Simulation summary

compound & case & method & remark & shift of the vacuum level from the unmodified surface (against the potential deep in the slab) [eV] \\
\hline
germanium (110) surface, fully hydrogen-terminated with one H per top Ge atom, after adsorbing 1.5 H per nm² & in-plane supercell area: 1.36 nm2 & rev-vdW-DF2//r2SCAN+rVV10 & a rebuilt layer, which a real surface needn't reach; r2SCAN+rVV10 missed its lab check on level shifts & 0.04 \\
diamond(100)-(2×1), with one H on each dimer atom, after replacing 7.9 H per nm² by Br & in-plane supercell area: 1.01 nm2 & HSE06//r2SCAN+rVV10 & r2SCAN+rVV10 missed its lab check on level shifts & 2.07 \\
Si(100) slab with I surface coverage of 1.7 atoms per square nanometre, built from the bare p(2×2) surface with buckled dimers & in-plane supercell area: 1.18 nm2 & r2SCAN+rVV10 & this method missed its lab check on level shifts & 0.11 \\
(001) face of fluorinated anatase TiO2 (terminal F: 4.7 per nm²) after 2.3 O per nm² were each replaced by 2 F atoms & in-plane supercell area: 1.28 nm2 & HSE06//r2SCAN+rVV10 & a rebuilt layer, which a real surface needn't reach & 0.07 \\
F-substituted TiO2-terminated tetragonal SrTiO3(001), initially bare, with 0.8 O per nm² each swapped for 2 F & in-plane supercell area: 1.21 nm2 & RPBE//r2SCAN+rVV10 & - & 0.41 \\
GaN(0001), with NH2 on three in four of the top Ga atoms and NH3 on the rest, after replacing 8.6 NH2 per nm² by Br & 1.05 nm² cell & HSE06//r2SCAN+rVV10 & a rebuilt layer, which a real surface needn't reach; the polar slab has an unscreened field & 2.66 \\
initially pristine α-quartz SiO2(0001) siloxane surface in which 1.4 oxygen atoms per nm² have each been exchanged for 2 Cl & in-plane supercell area: 1.44 nm2 & RPBE//r2SCAN+rVV10 & a rebuilt layer, which a real surface needn't reach & 0.05 \\
initially bare 4H-SiC(11-20), after adsorbing 14.9 O per nm² & 1.07 nm² cell & rev-vdW-DF2//r2SCAN+rVV10 & a lower structure may exist; a rebuilt layer, which a real surface needn't reach; r2SCAN+rVV10 missed its lab check on level shifts & 0.78 \\
initially clean α-Al2O3(1-102) surface with 1.6 O atoms per nm² each replaced by 2 F & in-plane supercell area: 1.22 nm2 & HSE06//r2SCAN+rVV10 & a rebuilt layer, which a real surface needn't reach & 0.67 \\